Computed values

At the SevenNet-l3i5 (machine-learned potential) level, Fe2Mn5Ni7 (P4/mmm, tetragonal) shows a cell volume per atom of 12 Å³/atom.